First-principles data

According to PBEsol on HSE06 geometries, interstitial F neighboring a P-for-N substitution in wurtzite gallium mononitride (charge 0, spin 1/2, about Cs symmetry, nucleus: Ga with 4 N at 1.96 to 1.98 Å, 3.18 Å from the atom with the most spin) (remark: this charge is never the stable one; rough, as it's sensitive to the k-mesh; the isotropic part lacks core polarization) has an A_iso(⁶⁹Ga) of -4.49 MHz and a b(⁶⁹Ga) (axial hf term, A∥ = a + 2b) of 0.35 MHz.